First-principles data

At the HSE06 ΔSCF on r²SCAN geometries level, technetium at the silicon position (TcSi) in zinc blende SiGe in F-43m (an ordered alloy, charge -1, atom: Ge with 1 Tc at 2.39 Å and 3 Si at 2.40 Å, 2.4 Å from the defect) (remark: such values missed their lab check; one k-point can split like atoms by about 0.3 eV) shows a Ge 2p XPS chemical shift relative to the defect-free host of -0.84 eV.
According to PBEsol ΔSCF on r²SCAN geometries, a pair made of germanium at the silicon position and interstitial hydrogen (Ge(Si)–Hᵢ) in α-quartz silicon dioxide in P3₂21 (charge -1, atom: Ge with 3 O at 1.86 to 1.89 Å, part of the defect) (remark: such values missed their lab check) has a Ge 2p XPS chemical shift vs. Ge on the Si site (q = 0) of -3.23 eV.